DFT results

1. rhombohedral Pu8P4HCl8 (space group #160): r²SCAN+rVV10 density 7.44 g/cm^3, cohesion energy 4.59 eV/atom, D(EF) 0.524 per eV per atom
2. Zn16O15Se (space group Cm): B3LYP density 5.53 g/cm^3, energy relative to the most stable decomposition products 43 meV per atom
3. tetragonal Ta3Te (space group #129): rev-vdW-DF2 density 13.49 g/cm^3, energy relative to the most stable decomposition products -1 meV per atom, D(EF) 0.67 per eV per atom
4. orthorhombic YCoGe (space group #62): r²SCAN+rVV10 density 6.93 g/cm^3, energy relative to the most stable decomposition products 22 meV per atom, cohesion energy 5.11 eV/atom, D(EF) 0.41 per eV per atom
5. monoclinic Ba2W2N5 (space group #14): DFT (r2SCAN) density 6.34 g/cm^3, energy relative to the most stable decomposition products 17 meV per atom, cohesion energy 5.79 eV/atom, D(EF) 0.22 per eV per atom
6. monoclinic YScO2(O2) (space group #8): DFT (r2SCAN) density 4.67 g/cm^3, energy relative to the most stable decomposition products 77 meV per atom, cohesion energy 6.39 eV/atom
7. monoclinic Ca7MgV8O16 (space group #12): hybrid DFT (HSE06) density 4.44 g/cm^3, energy relative to the most stable decomposition products 24 meV per atom
8. cubic Zr3Ni6Al2 (space group #229): DFT (r2SCAN) density 7.25 g/cm^3, energy relative to the most stable decomposition products 14 meV per atom, cohesion energy 5.32 eV/atom, D(EF) 0.76 per eV per atom
9. SrCa(O2)2 (space group C2): DFT (r2SCAN) density 3.83 g/cm^3, energy relative to the most stable decomposition products 18 meV per atom, cohesion energy 4.65 eV/atom
10. hexagonal BaGeTeO6 (space group #188): r²SCAN+rVV10 density 5.52 g/cm^3, energy relative to the most stable decomposition products -55 meV per atom, cohesion energy 4.90 eV/atom
11. tetragonal Ca5RhIn2 (space group #140): DFT (r2SCAN) density 3.70 g/cm^3, energy relative to the most stable decomposition products 172 meV per atom, cohesion energy 2.88 eV/atom, D(EF) 0.71 per eV per atom
12. cubic K6MnF8 (space group #225): r²SCAN+U density 2.55 g/cm^3, energy relative to the most stable decomposition products 14 meV per atom
13. AgZr15O32 (space group P1): DFT (r2SCAN) density 6.00 g/cm^3, energy relative to the most stable decomposition products 71 meV per atom, cohesion energy 7.18 eV/atom
14. YPdAg2 (space group Pmmn): DFT (r2SCAN) density 8.98 g/cm^3, energy relative to the most stable decomposition products 1 meV per atom, cohesion energy 3.98 eV/atom, D(EF) 0.34 per eV per atom
15. orthorhombic Gd11BiAl20O48 (space group #22): DFT (r2SCAN) density 6.05 g/cm^3, energy relative to the most stable decomposition products 5 meV per atom, cohesion energy 6.62 eV/atom
16. tetragonal NaZnAs (space group #129): r²SCAN+rVV10 density 4.55 g/cm^3, energy relative to the most stable decomposition products -105 meV per atom, cohesion energy 2.49 eV/atom
17. W16N (space group P4/mmm), no spin: DFT (r2SCAN) density 18.74 g/cm^3, cohesion energy 7.69 eV/atom, D(EF) 0.606 per eV per atom
18. triclinic Sr8P5F (space group #1): r²SCAN+rVV10 density 3.70 g/cm^3, energy relative to the most stable decomposition products 36 meV per atom, cohesion energy 4.01 eV/atom
19. orthorhombic Al5Sb3Te3 (space group #25): r²SCAN+rVV10 density 4.36 g/cm^3, energy relative to the most stable decomposition products 7 meV per atom, cohesion energy 3.51 eV/atom
20. monoclinic Na2GeSe3 (space group #14): r²SCAN+rVV10 density 3.80 g/cm^3, energy relative to the most stable decomposition products -7 meV per atom, cohesion energy 3.29 eV/atom; vs experiment: Na2GeSe3 (monoclinic, second modification): density 3.72 g/cm³ (calculated from lattice parameters, X-ray)
21. rhombohedral Y3VO6 (space group #148): DFT (r2SCAN) density 5.06 g/cm^3, energy relative to the most stable decomposition products 27 meV per atom, cohesion energy 6.97 eV/atom
22. MnVO4 (space group C2/c): r²SCAN+U density 3.86 g/cm^3, energy relative to the most stable decomposition products 0 meV per atom
23. stannite Cu2HgSiTe4 (space group #121): DFT (PBEsol) density 6.59 g/cm^3, energy relative to the most stable decomposition products 3 meV per atom, D(EF) 0.01 per eV per atom; vs experiment: density 6.5416 g/cm³ (tetragonal, calculated from X-ray cell)
24. orthorhombic Sc5Sb4Te (space group #71): DFT (r2SCAN) density 5.48 g/cm^3, energy relative to the most stable decomposition products 6 meV per atom, cohesion energy 4.44 eV/atom, D(EF) 0.26 per eV per atom
25. Hg2In2S (space group R-3m): r²SCAN+rVV10 density 9.16 g/cm^3, energy relative to the most stable decomposition products 29 meV per atom, cohesion energy 2.22 eV/atom, D(EF) 0.34 per eV per atom
26. CrTe5 (space group P2/m): r²SCAN+rVV10 density 6.51 g/cm^3, energy relative to the most stable decomposition products 49 meV per atom, cohesion energy 2.83 eV/atom, D(EF) 0.22 per eV per atom
27. cubic Mg3MnNi2 (space group #227): DFT (r2SCAN) density 4.33 g/cm^3, energy relative to the most stable decomposition products -11 meV per atom, cohesion energy 3.11 eV/atom, D(EF) 0.55 per eV per atom
28. orthorhombic Bi2TiO5 (space group #62): DFT (r2SCAN) density 7.41 g/cm^3, energy relative to the most stable decomposition products 37 meV per atom, cohesion energy 4.98 eV/atom
29. cubic antiperovskite Sr3AsN: DFT (r2SCAN) density 4.44 g/cm^3, energy relative to the most stable decomposition products 29 meV per atom, cohesion energy 3.68 eV/atom
30. monoclinic Ag2HgSiSe4 (space group #7): r²SCAN+rVV10 density 6.24 g/cm^3, energy relative to the most stable decomposition products 14 meV per atom, cohesion energy 3.14 eV/atom
31. cubic TaRu3 (space group #221): DFT (r2SCAN) density 13.86 g/cm^3, energy relative to the most stable decomposition products 66 meV per atom, cohesion energy 6.89 eV/atom, D(EF) 1.02 per eV per atom
32. monoclinic Rb2CeO3 (space group #12): DFT (r2SCAN) density 5.18 g/cm^3, energy relative to the most stable decomposition products -80 meV per atom, cohesion energy 4.90 eV/atom; vs experiment: Rb2CeO3 (high-temperature, α-NaFeO2 type, R-3m): density 4.94 g/cm³ (powder)